compound, symmetry, method, interband ε2 at 0.5 eV, interband ε2 at 0.75 eV, interband ε2 at 1 eV, interband ε2 at 1.25 eV, interband ε2 at 1.5 eV, interband ε2 at 2 eV
Tc₃W₂Sc, "P4/mmm, no. 123", r2SCAN meta-GGA, 67, 50, 31, 20, 23, 50